| crystal | symmetry | system | method | computed band gap [eV] |
|---|---|---|---|---|
| B$_4$P$_3$Sb | Amm2, #38 | +1.5% uniaxial strain along [100], other dimensions held | PBE0 | 1.94 |